Computed values

Within SevenNet-0 (machine-learned potential), a (101)-oriented surface of tetragonal Co2Pt3Cu (P4/mmm) (5.2 Å film) is found to have an E_surf of 1.93 J/m².

Within HSE06, Pb_Ag (next to 2 Ag, 6 Ca and 1 Sr) in orthorhombic ordered Sr0.25Ca0.75Ag (Pmm2) (1 in 16) is found to have a density of electronic states g(E) within roughly 0.4 eV on either side of the Fermi level of 0.457 states/eV per atom.

tetragonal FeRhCu2 (I-4m2) was studied in r²SCAN, where its E_f equals -0.03 eV per atom.

triclinic VSnSe4 (P-1) was studied in rVV10, where its density of electronic states g(E) within roughly 0.4 eV on either side of the Fermi level equals 0.685 states/eV per atom, its spin polarization near the Fermi level equals 40.81 % and its highest spin moment of any atom equals 0.948 μB.

Within r²SCAN, monoclinic CaMg5InGa (C2/c) is found to have an E_f of -0.19 eV per atom.

Within r²SCAN, Cd substituting for Al (site 4 of 7) in Ti4ZnAl11 (P4mm) (4.55% Cd) is found to have a density of electronic states g(E) within roughly 0.4 eV on either side of the Fermi level of 0.375 states/eV per atom.

Neutral Va_Ir in rhombohedral La8Ir3PdAu4 (R-3m) (32-atom cell, from the pure elements) was studied in vdW-DF-C09 (remark: doubtful: it includes the strain energy of another functional's geometry), where its defect formation enthalpy ΔHf equals 1.71 eV.

Within PET-OMat-S (machine-learned potential), Co2ZrTi2Ge4 (C2/m) is found to have a Voigt–Reuss–Hill shear modulus of 60.45 GPa, a Young's modulus (Voigt–Reuss–Hill average) of 158.1 GPa, an ω_max(Γ) of the simulation cell of 316.0 cm^-1, an energy of mixing ΔE_mix (reference states: Co2Ti3Ge4 and Co2Zr3Ge4, both in space group C2/m) of -20.51 meV atom⁻¹, a Hill-averaged Poisson ratio of 0.308 and a polycrystalline longitudinal sound velocity of 5.516 km/s.